According to r2SCAN, GdNaTe₂ (space group R3̄m) has a magnetic moment of 0.00 μB/atom.
At the r2SCAN level, Au₂MgS₂ (space group I4̄2d) shows an average volume per atom of 23.0 Å³/atom.
At the PBE level, V₅B₄S₄ (space group P2/m) shows an E_f of -0.85 eV/atom.
At the r2SCAN level, Co₉Mn₃LaB₆ (space group R3m) shows an average volume per atom of 10.3 Å³/atom.
According to r²SCAN+rVV10, TlPdBr3 (space group Pmma) has a magnetic moment of 0.00 μB/atom.
According to r²SCAN+D4, (SBrF2)(BF4) (space group P1) has a computed energy band gap of 4.79 eV.
According to r2SCAN, Li5Ge (space group P-3m1) has an E_f of -0.26 eV/atom.
According to r2SCAN, Hg₁₀Te₉ (space group R3m) has a calculated density of 7.77 g/cm³, a decomposition energy (negative if stable) of 48 meV per atom, an energy of cohesion of 1.46 eV/atom and an electronic DOS g(EF) of 0.116 per eV per atom.
According to r2SCAN, P2TeO4F6 (space group Fdd2) has a magnetic moment of 0.00 μB/atom.
According to r2SCAN, PbBa₂Se₄ (space group P2₁/m) has an E_f of -1.45 eV/atom.
According to r²SCAN+rVV10, CoAg₂Br₄ (space group I4̄2m) has a calculated density of 4.87 g/cm³, a decomposition energy (negative if stable) of 56 meV per atom and an energy of cohesion of 2.93 eV/atom.
According to HSE06, tetragonal BFO has a computed minimum direct band gap of 3.17 eV.
According to PBE, Al₃InSr₂ (space group P6₃/mmc) has an average volume per atom of 25.3 Å³/atom.
At the r2SCAN level, the (111) surface of PtCu3 (space group Pm-3m) shows an E_surf of 1.61 J m⁻².
At the r2SCAN level, B2O3 (space group Pbcn) (no spin) shows a calculated density of 3.09 g/cm³ and an energy of cohesion of 6.70 eV/atom. In the lab, B2O3 (amorphous) shows a density of 1.8 g/cm³ (ambient conditions). In the lab, B2O3 (phase not stated) shows a cohesive energy of 3145.7 kJ/mol (298.15 K, enthalpy of atomisation at 298 K).
At the r²SCAN+rVV10 level, Li₂NaBN₂ (space group I4/mmm) shows an E_f of -0.89 eV/atom.
At the r2SCAN level, Rh₈Ni₁₂Nb₃B₆ (space group Fm3̄m) shows a calculated density of 9.61 g/cm³, a decomposition energy (negative if stable) of -5 meV per atom, an energy of cohesion of 5.79 eV/atom and an electronic DOS g(EF) of 0.54 per eV per atom.
At the r2SCAN level, V2H (space group C222) shows a magnetic moment of 0.00 μB/atom.
According to r²SCAN+rVV10, ZrHf₂N₄ (space group Cmcm) has an E_f of -1.93 eV/atom.
According to r2SCAN, NiRbO₂ (space group Cmcm) (remark: the magnetic order is undecided) has a magnetic moment of 0.00 μB/atom.
According to PBE, L12 Ni₃Mn (space group Pm3̄m) has a calculated density of 8.46 g/cm³, a decomposition energy (negative if stable) of -20 meV per atom, an energy of cohesion of 4.65 eV/atom and an electronic DOS g(EF) of 0.87 per eV per atom.
According to HSE06, KSb2Cl7 (space group Ima2) has a computed minimum direct band gap of 4.30 eV.
At the r2SCAN level, Ni₆Fe₂MgGe₄ (space group P6/mmm) shows a magnetic moment of 0.00 μB/atom.
At the r2SCAN level, ZnCu₂K₂O₄ (space group I4/mmm) shows an average volume per atom of 16.5 Å³/atom.